GW (G0W0@PBE) predicts that cubic CaF2 has a computed band gap of 10.62 eV. Measurements on CaF2 (Fm-3m) find a band gap of 12.0 eV (approximate value).

r2SCAN+rVV10 predicts that rhombohedral HfTa2NbC4 (R3m, rhombohedral) has a computed band gap of 0.00 eV.

PW91 gives tetragonal HfCoGa5 (P4/mmm, tetragonal) (+1% equibiaxial strain in (001), other strain components zero) a computed band gap of 0.00 eV.

GLLB-SC predicts that TlGaO2 (Fd-3m) (at 5 GPa) has a computed band gap of 4.89 eV.